{"formula": "stannite Cu2ZnSiTe4", "sg": "I-42m", "xc": "r2SCAN", "density [g/cm³]": 5.71, "energy above competing phases [meV/atom]": 12, "cohesive energy [eV/atom]": 3.11, "observed": "density = 5.77 g/cm³ (stannite, 300 K, X-ray)"}
{"formula": "lanthanum cobalt nitride (LaCoN3)", "sg": "P4bm", "xc": "r2SCAN", "density [g/cm³]": 6.74, "energy above competing phases [meV/atom]": 497, "cohesive energy [eV/atom]": 4.75, "states at Fermi level [per eV per atom]": 0.35}